Al$_{3}$PAs$_{2}$ (P3m1, #156) by B1WC => cell volume per atom 22 A^3/atom
Y$_{2}$Ge (R-3m, #166) by r2SCAN meta-GGA => cell volume per atom 31 A^3/atom
Sr$_{2}$CdO$_{3}$ (P-3m1, #164) by SevenNet-0 (machine-learned potential) => cell volume per atom 16 A^3/atom
Mg3ZnO4 (Pm-3m), +2% biaxial strain in the (001) plane by DFT (PBEsol) => cell volume per atom 10 A^3/atom